Calculated properties

At the HSE06 ΔSCF on r2SCAN geometries level, a Zn atom (with a share of the trapped electrons; neighbours O at 1.91, 1.94 and 1.94 Å; nearest metal Zn at 2.42 Å; 3.64 Å from the defect) at interstitial H (charge -1; as a hydroxyl; nearest metals In at 2.7 Å, In at 2.8 Å, Ga at 3.2 Å, In at 3.5 Å and Zn at 3.5 Å) in a-InGaZnO4 obtained at a quenching rate of 270 K ps⁻¹ (remark: not checked against measurements; a learned potential made the glass; it may ionize in a larger cell; metals trap two of the electrons, and in HSE06 such forms are almost never as stable as charge +1; without the cell's charged background, about 0.2 eV higher per unit of positive charge) shows a ΔBE(Zn 2p) relative to the Zn mean in the defect-free film of -0.68 eV.